Zr2Pt2Ge (No. 127) by r2SCAN → ρλ product along the least favorable axis 27.1 ×10⁻¹⁶ Ω m²
Li2CuP (No. 194) by r2SCAN → interband contribution to ε_2 at 0.5 eV 0.37, interband contribution to ε_2 at 0.75 eV 0.06, interband contribution to ε_2 at 1 eV 0.00, interband contribution to ε_2 at 1.25 eV 0.00, interband contribution to ε_2 at 1.5 eV 0.15, interband contribution to ε_2 at 2 eV 3.0
CaCo2Ga5 (Immm) by r2SCAN → bulk modulus B_0 80 GPa
MnAg3Au4 (I4/mmm) by r2SCAN → number of electrons in occupied 3d states per Mn atom 5.4, normalized first moment of the occupied Mn 3d projected density of states about E_F -3.66 eV, number of electrons in occupied 4d states per Ag atom 9.9, normalized first moment of the occupied Ag 4d projected density of states about E_F -4.74 eV, number of electrons in occupied 5d states per Au atom 9.8, normalized first moment of the occupied Au 5d projected density of states about E_F -4.58 eV
SrCa2ZnN (No. 123) by r²SCAN+rVV10 → Drude plasma frequency 0.26 eV, Fermi velocity v_F (rms) 1.35 ×10⁵ m/s, minimum plasma frequency 0.20 eV, maximum plasma energy ħω_p 0.34 eV, ρ × λ (best axis) 661 ×10⁻¹⁶ Ω m²
CrGeTe6 (No. 12) by r²SCAN+rVV10 → DOS at the Fermi level (SOC included) 0.32 per eV per atom
ZnIn3AsTe4 (No. 1) by r²SCAN+rVV10 shifted to the HSE06 gap → theoretical onset–gap separation (E_onset − E_gap) 0.07 eV, direct optical absorption onset E_onset at 10 μm⁻¹ 2.40 eV, optical absorption coefficient for vertical transitions at a wavelength of 589 nm 5.5 per μm, ideal solar cell efficiency η (thickness L = 0.5 μm, direct absorption) 29.7 %
Ag2MgSbSe4 (No. 82) by r²SCAN+rVV10 → volume scaling exponent of the magnetic moment 7.72, hydrostatic bulk modulus 49.1 GPa
W3NiP4 (No. 6) by r2SCAN → NN Ni–P separation 2.38 Å, NN W–P separation 2.41 Å
Hf2BBi (P63/mmc) by r2SCAN → V_zz(Hf) 6.95 ×10²¹ V/m², Hf quadrupolar asymmetry parameter η_Q 0.00, absolute value of the nuclear quadrupole coupling constant of hafnium 566 MHz, highest NQR transition frequency for Hf 121 MHz, V_zz(B) 0.10 ×10²¹ V/m², B quadrupolar asymmetry parameter η_Q 0.00
Mn5(AsO4)3Cl (No. 176) by r²SCAN+U → largest sphere-integrated spin magnetisation 4.30 μB, altermagnetic stabilisation energy, min E_other − min E_AM -0.6 meV per magnetic atom
cubic CsSnCl3 (Pm-3m) by r²SCAN+rVV10 → V_zz(Cs) 0.00 ×10²¹ V/m², V_zz(Sn) 0.00 ×10²¹ V/m², V_zz(Cl) 9.65 ×10²¹ V/m², Cl quadrupolar asymmetry parameter η_Q 0.00, absolute value of the nuclear quadrupole coupling constant of chlorine 19.1 MHz, highest NQR transition frequency for Cl 9.53 MHz
SrCeZn4 (No. 44) by r2SCAN → ρλ product along the least favorable axis 20.9 ×10⁻¹⁶ Ω m², charge-current spin polarization P_j -17 %
La2Co2AlC (No. 71) by r2SCAN → La-5d N(E_F) per eV per La atom 0.67, La-4f N(E_F) per eV per La atom 0.060, Co-3d N(E_F) per eV per Co atom 0.55, Al-3p N(E_F) per eV per Al atom 0.40, C-2p N(E_F) per eV per C atom 0.15
Cu2V3Sb(PO4)6 (No. 1) by HSE06 → theoretical minimum direct band gap 0.27 eV
Sc2MoC3 (No. 55) by r2SCAN → theoretical band-gap energy 0.00 eV
LiHf2VF11 (No. 12) by r²SCAN+U → number of electrons in occupied 5d states per Hf atom 1.4, barycentre of the filled part of the Hf 5d band referenced to the valence band edge E_v -7.76 eV, number of electrons in occupied 3d states per V atom 3.4, barycentre of the filled part of the V 3d band referenced to the valence band edge E_v -0.66 eV, number of electrons in occupied 2p states per F atom 5.6, barycentre of the filled part of the F 2p band referenced to the valence band edge E_v -6.63 eV
NpCo2Si2 (No. 139) by r2SCAN → largest sphere-integrated spin magnetisation 3.50 μB
Zr5Sn2Ge2 (Cmce) by r2SCAN → number of electrons in occupied 4d states per Zr atom 3.1, normalized first moment of the occupied Zr 4d projected density of states about E_F -1.88 eV, number of electrons in occupied 5s states per Sn atom 1.4, normalized first moment of the occupied Sn 5s projected density of states about E_F -7.72 eV, number of electrons in occupied 5p states per Sn atom 3.0, normalized first moment of the occupied Sn 5p projected density of states about E_F -2.41 eV
CaLa7Sc8O24 (No. 6) by r2SCAN → magnetization M 0.02 μ_B/atom
La2MgNi (P4/mmm) by r2SCAN → mean net atomic charge of La from Bader analysis 0.93 e, mean net atomic charge of Mg from Bader analysis -0.42 e, mean net atomic charge of Ni from Bader analysis -1.44 e
Ba3Pd3Zn (No. 63) by r2SCAN → D(E_F) 0.54 per eV per atom
SrLa2Cu2 (P4/mbm) by r2SCAN → V_zz(Sr) 4.23 ×10²¹ V/m², Sr quadrupolar asymmetry parameter η_Q 0.00, absolute value of the nuclear quadrupole coupling constant of strontium 31.2 MHz, highest NQR transition frequency for Sr 5.20 MHz, V_zz(La) 5.86 ×10²¹ V/m², La quadrupolar asymmetry parameter η_Q 0.64
C14H17N3S (No. 2) by r²SCAN+rVV10 → theoretical minimum direct band gap 1.87 eV